Calculations on Al$_{6}$Re (space group Cmcm, no. 63) (Re-rich by 0.2 at.%) with PBEsol + dilute-defect thermodynamics (remark: the same calculation in r2SCAN missed its lab check on diffusion in compounds; a lower path may exist; may depend on the cell's size) yield a total effective activation energy along c for diffusion by vacancy pairs (divacancies) at 300 °C, formation plus migration of 6.02 eV.